## monoclinic ZrO2 (P21/c), Ge on Zr's site next to N on O's site, charge 0, spin 1/2, on the O site with 3 Zr at a mean 2.09 Å, about C1 symmetry, nucleus: O with 3 Zr at 2.05 to 2.17 Å, 2.81 Å from the atom with the most spin
DFT-HSE06 results
remark: this charge is never the stable one
isotropic ¹⁷O hyperfine coupling a: -10.6 MHz
axial ¹⁷O hyperfine coupling b (A∥ = a + 2b): -5.16 MHz
quadrupole coupling eQVzz/h of ¹⁷O: 0.78 MHz
field-gradient asymmetry η: 0.80
net spin on the atom (in its Voronoi cell): 0.030 electrons
net s spin on the atom (in its PAW sphere): 0.001 electrons

## monoclinic HfO2 (P21/c), Nb on Hf's site next to a vacancy of O, charge +2, spin 1/2, on the O site with 3 Hf at a mean 2.08 Å, about C1 symmetry, nucleus: O with 3 Hf at 2.17 to 2.24 Å and 1 Nb at 2.18 Å, 2.18 Å from the atom with the most spin
PBEsol on HSE06 geometries results
isotropic ¹⁷O hyperfine coupling a: -6.20 MHz
axial ¹⁷O hyperfine coupling b (A∥ = a + 2b): -2.13 MHz
quadrupole coupling eQVzz/h of ¹⁷O: 0.66 MHz
net spin on the atom (in its Voronoi cell): 0.017 electrons

## alpha-Al₂O₃, nearest-neighbor Cl_O–Si_Al pair, charge -1, spin 1/2, about C1 symmetry, nucleus: O with 1 Si at 1.87 Å and 3 Al at 1.88 to 1.95 Å, 1.87 Å from the atom with the most spin
DFT-HSE06 results
isotropic ¹⁷O hyperfine coupling a: -24.2 MHz
axial ¹⁷O hyperfine coupling b (A∥ = a + 2b): -6.31 MHz
quadrupole coupling eQVzz/h of ¹⁷O: -1.84 MHz
field-gradient asymmetry η: 0.82
net spin on the atom (in its Voronoi cell): 0.045 electrons
net s spin on the atom (in its PAW sphere): 0.003 electrons